niobium subnitride (Nb2N) (space group P-31m, No. 162), Hf_Nb; optB86b-vdW on r2SCAN geometries (remark: not checked against measurements); dissolution energy of Hf with elemental bulk Hf and Nb as reference states -0.58 eV
the gas-phase dissociation TeMe(NiPr2) → Te(NiPr2) + CH3; CCSD(T)//ωB97X-D3(BJ) (remark: not checked against measurements); bond cleavage energy at 0 K 2.02 eV
clean GaN(10-10) slab, surface Ga atom (bonded to 3 N, and to F of the adsorbate; 0.1 Å below the adsorbate-free surface's top heavy atom; Ga-N 1.89 to 1.99 Å, Ga-adsorbate F 1.92 Å) beside intact adsorbed WF6, coverage 1.01 per nm²; r2SCAN ΔSCF on r2SCAN+rVV10 geometries (remark: its lab check passed, but had no case like this; partly dissociated, with a bond stretched by over 18%; its calibration, in a metal, may not carry over); Ga 2p3/2 core ionization energy (relative to the vacuum level of the surface with no adsorbate, calibrated using one experimental peak) 1122.77 eV
zinc-blende gallium monoarsenide (space group F-43m, No. 216), W_i, charge +2, spin 1, about C3v symmetry, nucleus: Ga with 4 As at 2.44 to 2.50 Å, 4.69 Å from the atom with the most spin, mean of 3 alike; PBEsol on HSE06 geometries (remark: the isotropic part lacks core polarization); Fermi contact term for ⁶⁹Ga -6.42 MHz; ⁶⁹Ga anisotropic hyperfine parameter b (A∥ = a + 2b) -0.29 MHz
six-coordinated surface site of ScF3(100), reaction Sc* + 3 F* + 3 HI(g) → Sc vacancy + ScI3(g) + 3 HF(g) at a top Sc atom (originally bonded to 6 F), 1.62 nm² cell; HSE06-D3(BJ)//r2SCAN+rVV10 (remark: r2SCAN+rVV10 missed its lab check on which materials etch; includes a rearrangement of the surface; the vacancy's form may be peculiar to r2SCAN+rVV10); net reaction energy per atom removed 5.43 eV
ferroelectric orthorhombic hafnium(IV) oxide, C_O–Sc_Hf complex, charge +2, at a 3-fold site of O, C1 symmetry, local vibrational mode: the highest of 2; PBEsol at r2SCAN's lattice (remark: its lab check passed, but had no case like this); wave number within the harmonic approximation 1072 1/cm
amorphous indium gallium oxide with an atomic In:Ga ratio of 1:5, Ga atom (bonded to 4 O at 1.85 to 1.88 Å) (the lower in coupling of 2 such), defect-free, quenched sample 5; LAK on r2SCAN geometries (remark: such values missed their lab check; a learned potential made the glass); ⁷¹Ga NMR quadrupolar coupling parameter C_Q 6.6 MHz
bixbyite diindium trioxide, Tc_In, charge +1, spin 3/2, on the In site with 6 O at a mean 2.18 Å, about S6 symmetry, nucleus: In with 6 O at 2.12 to 2.27 Å, 3.35 Å from the atom with the most spin, mean of 6 alike; DD-PBE0 on HSE06 geometries; NQCC of ¹¹⁵In 145 MHz; spin density integrated over the atom's Voronoi cell 0.010 electrons
H-occupied O vacancy in amorphous In-Ge oxide with In:Ge = 5:1, mean over 3 sites with 2 In + 1 Ge around the site, Fermi level at the conduction band minimum, against ½O2 and ½H2; HSE06 (remark: a learned potential made the glass; not checked against measurements; some of its traps are shallow in r2SCAN, and may ionise in a larger cell); energy of formation for charge state -1 4.01 eV
one O atom on free-standing graphene with a divacancy whose 4 rim atoms each carry one H; r2SCAN+rVV10 (remark: r2SCAN+rVV10 missed the one such barrier measured; only between two bound sites, not for getting free; a lower state that displaces an atom of the sheet isn't counted); E_pen from the most stable site 1.26 eV
hydroxylated (101) surface of α-cristobalite SiO2, 4.9 OH nm⁻², all single silanols, reaction O-SiHCl2* + H2O → O-SiHCl(OH)* + HCl (co-reactant's ligand exchange; following O-H* + SiHCl3 → O-SiHCl2* + HCl; the grafted Si is bonded to one O of the surface), 1.63 nm² cell; transition-state theory on ωB97M-V//r2SCAN+rVV10 (remark: r2SCAN+rVV10 missed its lab check on barriers); log10 of the surface reaction rate constant in s⁻¹, starting from the adsorbed state, at 300 °C 8.6; log10 of the surface reaction rate constant in s⁻¹, starting from the adsorbed state, at 400 °C 9.1
cubic BN (F-43m) doped with C on 3.12% of the N sites (2.7×10²¹ cm⁻³), periodic array of neutral dopants, at the undoped r2SCAN lattice, site symmetry -43m, no spin-orbit coupling; HSE06 on r2SCAN geometries (remark: not checked against measurements; another form is close in energy, and other methods may prefer it); ΔEC on doping, lowest sublevel of the split edge 0.083 eV; spectral weight of the lowest level of the split conduction band edge 67 %; energy shift on doping of the second-lowest component of the split conduction band minimum 0.193 eV; spectral weight of the second-lowest level formed by splitting of the conduction band edge Ec 33 %